When NaLaTe2 (R-3m) is calculated with DFT-HSE06, the calculated minimum direct energy gap is 2.81 eV and the calculated electronic band gap Eg with SOC included is 1.75 eV. When GaAlS3 (Pnma) is calculated with DFT-HSE06, the calculated minimum direct energy gap is 3.83 eV. When LiBiO2(OH)2 (P21/c) is calculated with DFT-HSE06, the calculated minimum direct energy gap is 2.39 eV. We ran DFT-HSE06 on Ba3Bi2Al2O3 (R32) and found that its calculated minimum direct energy gap is 2.10 eV and its calculated electronic band gap Eg with SOC included is 1.50 eV. We ran DFT-HSE06 on CH3NH3TlGe2Cl6 (P1) and found that its calculated minimum direct energy gap is 3.40 eV. When Sr3Ir2O9 (R-3c) is calculated with DFT-HSE06, the calculated minimum direct energy gap is 2.24 eV. When Pb4Pt3Sn5O24 (P2) is calculated with DFT-HSE06, the calculated minimum direct energy gap is 1.82 eV and the calculated electronic band gap Eg with SOC included is 1.68 eV. We ran DFT-HSE06 on KAgO (I4/mmm) and found that its calculated minimum direct energy gap is 2.90 eV, its crystal density is 3.99 g/cm^3 and its decomposition energy ΔEd (compound minus competing phases) is -83 meV per atom. In experiments on KAgO (tetragonal, I-4), the density is 4.01 g/cm³ (directly measured density).